Formula  Symmetry  Case  Functional  Remark  Result
(0001)-oriented α-Al2O3 with a hydroxylated surface (15.3 bridging OH sites/nm²)  -  band of the O-H stretch of hydrogen-bonded OH bonded to two Al (one mode per cell) at the reacting site after the step O-H* + Ru(EtCp)2 → O-Ru(EtCp)* + EtCpH, cell area 1.4 nm²  rev-vdW-DF2  the product may have lower forms  average length of the bonds undergoing the stretching vibration 0.973 Å
Mn on the Mo site at the tetragonal MoSi2(110)/Ti(0001) coincidence interface  -  solute at the most open Mo position (substitutional), 0.71 nm² per solute, 4:9 matched surface cells, 0.1° in-plane twist, 2.8% and 2.5% strain on Ti  r2SCAN  not checked against measurements; an idealized interface, with no sites tried inside the Ti  energy change on moving the solute from a substitutional site in bulk MoSi2 to the segregation site -0.69 eV
substitutional nitrogen (N_O) near the interface in an amorphous Al2O3-on-InGaZnO4 stack, both layers amorphous  -  mixed Al/In coordination (2 Al, 2 In), 0.4 Å inside a-Al2O3 from interface 2  HSE06  one site in one model  net spin polarization N↑ − N↓ in charge state -1 0.00 Bohr magnetons; nearest-neighbor distance of the N atom, to Al, charge state -1 1.808 Å; q_IAO(N), charge state -1 -1.06 e
initially clean Cu(111) with 9.1 H atoms added per nm²  -  recoil ejection of H from the surface, T = 0 K, cell area A = 0.66 nm², E_recoil = 2.72 eV, outward and ⊥ surface, outermost H bound to 3 substrate Cu atoms, single trajectory  r²SCAN molecular dynamics  -  outward normal displacement of H at t = 2.44 fs 0.54 Å; outward normal displacement of H at t = 5.41 fs 1.06 Å; outward normal displacement of H at t = 9.9 fs 1.58 Å; outward normal displacement of H at t = 15.67 fs 2.01 Å
rhombohedral BTO  -  molybdenum substituting for barium  r2SCAN  this charge state isn't settled  shortest Mo–O bond length, q = +1 1.98 Å; off-center distance of the Mo dopant, charge state +1 0.92 Å; shortest Mo–O bond length, q = -2 2.01 Å; off-center distance of the Mo dopant, charge state -2 1.30 Å
rhombohedral LaAlO3  R-3c  F on O's site next to N on O's site, in its lowest form at each charge  DD-r²SCAN  its two charges lie on unlike sites or axes; not checked against measurements  (1+/0) thermodynamic transition level above the valence band edge 2.45 eV
Ir(111), with a quarter layer of O in fcc hollows (2×2)  -  B atom (bonded to 3 C, and to O of the surface) of intact adsorbed BMe3, coverage 0.98 per nm²  r²SCAN+rVV10  -  B–C bond length 1.61 Å; boron–oxygen bond distance to the surface 1.67 Å; perpendicular height above the outermost heavy atom of the adsorbate-free substrate 1.7 Å
Ru  P63/mmc  F-S pair (F off-centre on a vacant Ru site and S on Ru's site), 96-site supercell, 2.58 Å apart, on lattice sites 2.65 Å apart, sharing no host neighbours, F beside 2 Ru  RPBE on rescaled r²SCAN geometries  the same calculation in r2SCAN missed its lab check on indium's pairs in Cu and Ag; may include binding to the vacancy beside F; the interaction reaches far, so further shells and periodic images may matter  pair binding energy (positive when binding is favorable) 1.332 eV
a single Ir adatom on Ag(111) under 3% of biaxial compression  -  -  PBEsol  not checked against measurements; functionals disagree on its spin  adatom migration barrier for hopping in the most favourable direction 0.096 eV
amorphous ternary oxide containing indium and zinc in a mole ratio of 1 to 3  -  O atom (bonded to 5 Zn; to 4 Zn without the defect; 2.65 Å from the defect) at interstitial H (charge -1; as H on metal; nearest metals Zn at 1.7 Å, Zn at 1.8 Å, Zn at 2.4 Å, Zn at 3.0 Å and Zn at 3.3 Å)  HSE06 on r²SCAN geometries  such values missed their lab check; a learned potential made the glass; it may ionize in a larger cell; usually not the lowest form at this charge  ¹⁷O quadrupolar coupling constant C_Q -2.84 MHz
amorphous ternary oxide containing indium and zinc in a mole ratio of 1 to 5  -  O atom (bonded to 4 Zn; to 1 In and 3 Zn without the defect; 2.93 Å from the defect) at an O vacancy with one H 4.0 Å away (charge -1; as H on metal; the missing O was bonded to 4 Zn; the metals nearest to the vacant site are In at 1.9 Å, Zn at 2.0 Å, Zn at 2.0 Å, Zn at 2.0 Å and In at 3.2 Å)  r2SCAN  such values missed their lab check; a learned potential made the glass; it may ionize in a larger cell; metals trap two of the electrons, and in HSE06 such forms are almost never as stable as charge +1  ¹⁷O quadrupolar coupling constant C_Q -1.68 MHz; ηQ 0.54
decomposition of surface-bound MoO2Br2 to surface-bound MoOBr2 and O on Mo(110) with 3.6 coadsorbed C2H5 per nm²  -  surface cell area 1.12 nm²  optB88-vdW//rev-vdW-DF2  the same calculation in rev-vdW-DF2 missed its lab check on clean surfaces' barriers; the layer rearranges into a higher form than its reference, and a lower one may exist  reaction barrier measured from the adsorbed reactant 0.11 eV
clean rutile TiO2(110) slab  -  ordered monolayer of the carboxylic acid C8H8O2 (R-COOH → RCOO* + H*, R = benzyl, H* on a surface anion), 1-molecule cell, 2.61 molecules/nm²  BEEF-vdW on rev-vdW-DF2 geometries  not checked against measurements; sensitive to the slab's thickness  reaction energy per molecule relative to the uncoated surface and gas-phase molecules (negative = favorable) -1.61 eV
bare NiSi(010), in the setting Pnma, whose b is the shortest axis  -  F atom (bonded to S; one of 3 alike) of intact adsorbed SF4, coverage 0.89 per nm²  r²SCAN+rVV10  the thin slab distorts; the surface is metastable, as it has a lower form; at best metastable, as a reacted form is lower  F–S bond length 1.63 Å; perpendicular height above the outermost heavy atom of the adsorbate-free substrate 3.0 Å
monoclinic HfO2  P21/c  In on Hf's site next to La on Hf's site, charge -1, spin 1/2, about C1 symmetry, nucleus: O with 3 Hf at 2.05 to 2.13 Å, 2.74 Å from the atom with the most spin  r²SCAN on HSE06 geometries  this charge is never the stable one; in a test radical the isotropic part was over 25% off the all-electron value  ¹⁷O Fermi contact term -5.58 MHz; anisotropic part b of the ¹⁷O hyperfine interaction (A∥ = a_iso + 2b) -4.31 MHz
unmodified (001) face of monoclinic-phase ZrO2  -  etch step CH3Cl(g) → CH3 (on 1 O) + Cl (on 2 Zr) (CH3Cl breaking its C-Cl bond), 1.07 nm² surface cell  HSE06-D3(BJ)//r²SCAN+rVV10  not checked against measurements; the surface is metastable, as it has a lower form  ΔE‡ relative to the adsorbed state 1.96 eV; transition-state energy relative to the separated reactants 1.09 eV; backward reaction barrier 3.19 eV
reaction Ti(N(CH3)2)2Cl2* → Ti(CH3NCH2)(N(CH3)2)Cl2* + H* on Al-terminated Al3Ti(110) precovered with 7.1 CH3 per nm²  -  surface cell area 1.4 nm²  harmonic transition-state theory on optB88-vdW//rev-vdW-DF2  the same calculation in rev-vdW-DF2 missed its lab check on clean surfaces' barriers; an adsorbed state may be short-lived; the layer has a lower arrangement that the search missed; the program warned about an electronic state; the search may have missed a lower arrangement of the layer; the layer is metastable; may be too fast, as any rise to the separated fragments isn't counted  lg(k_fwd/s⁻¹) at 200 °C -6.5; lg(k_fwd/s⁻¹) at 300 °C -3.3; lg(k_fwd/s⁻¹) at 400 °C -1.0
amorphous ternary oxide containing indium and zinc in a mole ratio of 5 to 1  -  In atom (bonded to 4 O and 1 H; to 5 O without the defect; 1.94 Å from the defect) at an O vacancy holding one H (charge +1; as H on metal; the missing O was bonded to 3 In; nearest metals In at 1.9 Å, In at 2.0 Å, In at 2.1 Å, Zn at 3.5 Å and In at 3.5 Å)  r2SCAN  not checked against measurements; a learned potential made the glass; without the cell's charged background, about 0.2 eV higher per unit of positive charge; with the core hole its sign may differ  ΔEB(In 1s, initial state) with respect to the pristine-film In average -0.09 eV; defect-induced initial-state shift in the In 1s binding energy of the same atom 0.28 eV
Al substituting for Si near the Si3N4/Al0.25Ga0.75N interfaces on both polar faces  -  1.7 Å into the amorphous Si3N4 from interface 1, the metal face, (0001), of Al0.25Ga0.75N against Si3N4, at a site bonded to 4 N, Fermi level at the VBM of Al0.25Ga0.75N, against fcc Al and Si  r2SCAN  one site in one model; not checked against measurements  formation energy of the +1 charge state 1.55 eV; formation energy of the 0 charge state 1.37 eV; formation energy of the -1 charge state 1.98 eV
Cl interstitial in amorphous In-Ga-Zn-O (In:Ga:Zn = 5:1:3)  -  where at net charge -1 it sits as a chloride ion forming 2.75 Å, 2.77 Å and 2.81 Å Cl–In bonds, electron chemical potential at the CBM, referred to (1/2)Cl2  HISS  a learned potential made the glass; not checked against measurements; one site in one model; includes a lasting rearrangement of the glass  energy required to form the defect in charge state -1 -2.15 eV
(CH3)2NNH2* → N(CH3)2* + NH2* on the Rh(111) surface with 1.9 (EtCp) nm⁻² preadsorbed  -  surface cell area 1.57 nm²  rev-vdW-DF2  this method missed its lab check on clean surfaces' barriers; any barrier to entering the layer is left out  TS energy vs. gas-phase reactant -0.88 eV
the aqueous cleavage of the Si-N bond of Si(CH3)2(NH2)-NHSiH3 (a cluster model of SiCN) by HF2⁻ with NH4⁺  -  3 further explicit waters, etchant at 1 mol/L, its parts already together, associative path  ωB97M-V/C-PCM//B3LYP-D4  this method missed its lab check; probably overstates the barrier, as another protonated group would leave first; ωB97M-V's Si-N barriers are far below those from measured etch rates  largest free energy barrier at 25 °C measured from the reactants or any preceding minimum 41.4 kJ/mol; log₁₀(k_TST/s⁻¹) per bond (25 °C, [preassociated etchant] = 1 M) 5.5
interstitial H in amorphous In-Sn-Zn oxide (In:Sn:Zn = 1:1:1)  -  150-atom sample no. 2  r²SCAN + transition-state theory  a learned potential made the glass; the activation energy is too high, to judge by measurements on In-Ga-Zn oxides  log₁₀ Dq (cm² s⁻¹), q = +1, at 100 °C -20.1; log₁₀ Dq (cm² s⁻¹), q = +1, at 200 °C -16.4; log₁₀ Dq (cm² s⁻¹), q = +1, at 300 °C -14.0; log₁₀ Dq (cm² s⁻¹), q = +1, at 400 °C -12.3
near-interface arsenic dangling bond (backed by two gallium atoms and one aluminum atom) in a stack of Al2O3 on arsenic-terminated GaAs(001)  -  1.0 Å into the GaAs from interface 2, the lower As-terminated (001) face of GaAs against Al2O3, total charge -1, reaction: As-H + H in a bond of the channel → bare As + H2  HSE06  one path at one site in one model; the bonds that change differ from those named; not checked against measurements  ΔE_rxn -0.04 eV
Si3Ge (P-4m2) with a substitutional In concentration of 3.8×10²⁰/cm³ (3.12% of Ge lattice sites)  -  non-SOC calculation, ordered alloy host at its undoped r2SCAN lattice constants, periodic neutral impurity array  TASK on r²SCAN geometries  not checked against measurements  ΔE on doping of the lowest split VBM level -0.475 eV; lowest-sublevel spectral weight of the split valence band edge Ev 14 %; shift caused by doping in the second lowest of the levels split from the top of the valence band 0.134 eV; VBM spectral weight (second split component from the bottom) 85 %
amorphous ternary oxide containing indium and gallium in a mole ratio of 1 to 2  -  O atom (bonded to 3 Ga at 1.88 to 1.93 Å), non-defective cell, melt-quench realization 6  r2SCAN  such values missed their lab check; a learned potential made the glass  ¹⁷O quadrupolar coupling constant C_Q 6.17 MHz; ηQ 0.62
clean TiN(111), Ti-terminated  -  etch step HBr(g) → Br (on 3 Ti) + H (on 3 Ti) (HBr breaking its H-Br bond), 0.93 nm² surface cell  r²SCAN+rVV10  not checked against measurements; its electronic state is in doubt; r2SCAN+rVV10's magnetism here may be an artefact  reaction energy with the separated reactants as the zero of energy -4.05 eV
amorphous Ga-Zn oxide (Ga:Zn = 5:1)  -  O atom (bonded to 2 Ga and 1 Zn; 1.83 Å from the defect) at interstitial H (charge +1; as a hydroxyl; nearest metals Ga at 2.3 Å, Zn at 2.4 Å, Zn at 2.8 Å, Ga at 3.0 Å and Ga at 3.3 Å)  HSE06 on r²SCAN geometries  such values missed their lab check; a learned potential made the glass  ¹⁷O quadrupolar coupling constant C_Q 4.58 MHz
Si(100)(2×1) with 0.5 ML NH2 and 0.5 ML H paired on each dimer, with NH2 confined to one side of the row  -  C atom (bonded to 3 H and Al; one of 2 alike) of intact adsorbed AlMe2(OiPr), θ = 0.85 nm⁻²  HSE06 ΔSCF on r²SCAN+rVV10 geometries  its lab check passed, but had no case like this  C 1s binding energy (referenced to the vacuum level of the adsorbate-free surface, calibrated to one measured line) 287.38 eV
ZnO (zinc oxide)  -  pair made of sulfur substituting for oxygen and sulfur substituting for oxygen, most stable geometry for each charge state  HSE06  the pair may not be bound; not checked against measurements  change in defect formation energy at -1.5% volumetric strain under hydrostatic deformation, charge state 0 339 meV; change in defect formation energy at +1.5% volumetric strain under hydrostatic deformation, charge state 0 -330 meV; formation energy at -2% (001) biaxial strain relative to the unstrained crystal, q = 0 438 meV; formation energy at +2% (001) biaxial strain relative to the unstrained crystal, q = 0 -445 meV; formation enthalpy change of the defect in charge state 0 with uniaxial loading along [100] to -1% strain, preferred orientation 60 meV; formation enthalpy change of the defect in charge state 0 with uniaxial loading along [100] to +1% strain, preferred orientation -63 meV
gas-phase reaction [Cd(OEt)2]2 → 2 Cd(OEt)2  -  -  a collision-limit estimate on CCSD(T)//PBE0-D3(BJ)  not checked against measurements  log10(k∞,max/s⁻¹) at 200 °C 1.1
the aqueous equilibrium [Ge(OH)5]⁻ + C2H6O2 ⇌ [Ge(C2H4O2)(OH)3]⁻ + 2 H2O  -  ligand, in any protonation state: ethylene glycol  ωB97M-V/SMD//B3LYP-D4 with 12 explicit outer waters plus a DLPNO-CCSD(T) correction found without them  not checked against measurements, and ωB97M-V/SMD's mean absolute error on binding constants is 2.5 log units  logarithmic equilibrium constant log K at 25 °C 4.3